According to r2SCAN+rVV10, a (10-11) slab of aluminum carbide (Al3C) in #166 has a work function φ of 3.88 eV.
At the DFT (r2SCAN) level, the (100) surface of B3AsP2 in Cmc21 shows a surface energy of 1.53 J/m^2.
At the DFT (r2SCAN) level, the (331) surface of ZrPtGe in F-43m (remark: may be polar) shows a surface energy of 2.06 J/m^2.
According to DFT (r2SCAN), calcium lanthanum tantalum oxide (Ca2LaTaO6) in #146 has a density of 5.90 g/cm3 and a cohesive energy of 6.74 eV/atom.
According to r2SCAN+rVV10, a (102) slab of nickel telluride (NiTe3) in #58 (nonmagnetic calculation) has a work function φ of 4.88 eV.
At the DFT (r2SCAN) level, a (310) slab of intermetallic Y3Pd5 in #63 shows a work function φ of 3.50 eV.
According to band alignment in G0W0 (on r2SCAN's bands), a (101) slab of CrSn2O4(PO4)2 in #2 has an IP (G0W0) of 10.72 eV and an E_vac − E_CBM (G0W0, most stable face) of 5.66 eV.
At the r2SCAN+rVV10 level, ordered K0.5Na0.5Ir2ZnGe2 in #99 shows a net magnetization of 0.00 μB/atom.
According to r2SCAN+rVV10, a (0001) slab of Ca5Cd4O8(OH)F in #164 has an ionization potential (semilocal DFT) of 6.98 eV and a semilocal electron affinity χ = E_vac − EC of 4.26 eV.
At the DFT (PBEsol) level, Ti8Pt8Si7As in F-43m shows a K0 of 177 GPa.
At the DFT (r2SCAN) level, titanium aluminum boride (Ti2AlB6) in #191 shows a K0 of 234 GPa.
At the DFT (r2SCAN) level, copper cadmium hafnium sulfide (Cu2CdHfS4) in #111 shows a density of 5.06 g/cm3, a decomposition energy (negative if stable) of 150 meV/atom and a cohesive energy of 4.20 eV/atom.
At the DFT (r2SCAN) level, intermetallic NiPt6Zn2 in #38 (remark: the magnetic order is undecided) shows a net magnetization of 0.00 μB/atom.
At the DFT (r2SCAN) level, chalcopyrite zinc silicon diarsenide in #122 shows a volume per atom of 21.4 A^3/atom.
According to DFT (r2SCAN), intermetallic BaIrGa3 in #74 has a heat of formation of -0.59 eV/atom.
According to r2SCAN+rVV10, Hf12HgTl2Pb4B6Bi3 in P-6m2 has a volume per atom of 20.6 A^3/atom.